r²SCAN predicts that HfPdGe in P6̄2m has a Pd–Ge nearest-neighbor distance of 2.54 Å and a Hf–Ge nearest-neighbor distance of 2.78 Å.

r²SCAN predicts that Ti₅VIr₂ in P4̄m2 has a calculated SOC-corrected band gap of 0.00 eV.

r²SCAN predicts that La₂CoSn₄ in Amm2 has a principal component of the electric field gradient at the cobalt site of 3.01 ×10²¹ V/m², a (Vxx − Vyy)/Vzz at the Co site of 0.57, a magnitude of CQ(Co) of 30.5 MHz and a highest NQR transition frequency for Co of 6.33 MHz.

r²SCAN+U shifted to the HSE06 gap predicts that Li₃MnNbO₆ in C2 has a RI (λ = 589 nm, ⊥ ab plane) of 2.12, a n (E ∥ b, λ = 589 nm) of 2.22 and a na(589 nm) of 2.25.

r²SCAN gives V₂CAs MAX phase a 450 nm reflectance of 39 %, a 550 nm reflectance of 55 %, a 633 nm reflectance of 56 % and a 650 nm reflectance of 56 %.

HSE predicts that Na₂Ta₂SeS₃ in P3m1 has a calculated Eg^dir of 1.60 eV, a calculated SOC-corrected band gap of 0.96 eV and a calculated SOC-corrected minimum direct gap of 1.40 eV.

r²SCAN gives Ca₂Cu₆Ge₅ in I4/mmm a 450 nm reflectance of 33 %, a 550 nm reflectance of 38 %, a 633 nm reflectance of 64 % and a 650 nm reflectance of 67 %.

HSE gives Li2U3O7(PO4)2 in I41/amd a calculated band-gap energy of 4.46 eV.

r²SCAN predicts that Ti₂NiN in Cmcm has an absorptive part of the interband relative permittivity at 3 eV of 16 and an absorptive part of the interband relative permittivity at 5 eV of 7.3.

r²SCAN gives KBa₃BiO₆ in R3̄c an energy separation ΔE to the next valence band of 0.00 eV.

r²SCAN + spin-orbit coupling gives CsMoHP₂O₉ in P2₁/c a valence-band spin splitting of 0.00 meV, a VB spin-splitting coefficient α of 0.00 eV Å, a SOC-induced conduction-band spin splitting of 0.00 meV and a conduction-band spin-splitting coefficient α of 0.00 eV Å.

r²SCAN predicts that La₂ZnIn₈ in P4/mmm has an In 5s orbital occupancy per atom of 1.2, a mean energy of the filled indium 5s states measured from the Fermi level of -5.23 eV, an In 5p orbital occupancy per atom of 1.9 and a mean energy of the filled indium 5p states measured from the Fermi level of -2.84 eV.